| compound | space group | experimental value | method | formation energy [eV atom⁻¹] |
|---|---|---|---|---|
| monoclinic zinc manganese fluoride Zn$_3$MnF$_8$ | Cm | - | r2SCAN+U | -2.62 |
| trigonal sodium silver tin chloride NaAgSnCl$_6$ | P$\bar{3}$1c | - | r2SCAN+rVV10 | -1.31 |
| monoclinic Na$_3$Fe$_2$(PO$_4$)$_3$ | C2/c | - | r2SCAN+U | -2.35 |
| monoclinic titanium chloride TiCl$_2$ | Pc | TiCl2 (P-3m1): formation enthalpy = -513.8 kJ/mol, or -1.775 eV/atom (298 K) | r2SCAN+U+rVV10 | -1.77 |
| monoclinic silver scandium chromium oxide AgScCr$_2$O$_7$ | C2 | - | r2SCAN+U | -2.03 |
| tetragonal lanthanum zinc tin hydride LaZnSnH | P4/nmm | - | r2SCAN meta-GGA | -0.66 |
| orthorhombic intermetallic Ca$_2$Pd$_2$Al | Fdd2 | - | r2SCAN meta-GGA | -0.77 |
| cubic intermetallic WNi$_4$Ir | F$\bar{4}$3m | - | r2SCAN meta-GGA | -0.08 |
| hexagonal intermetallic Ba$_4$Rh$_2$AuZn | P$\bar{6}$m2 | - | r2SCAN+rVV10 | -0.34 |
| monoclinic indium neptunium chloride In$_3$NpCl$_7$ | Cm | - | r2SCAN+rVV10 | -1.55 |
| monoclinic ThP$_2$N$_4$ | C2 | - | r2SCAN meta-GGA | -0.95 |
| Cs2KF3 | Immm | - | r2SCAN meta-GGA | -2.86 |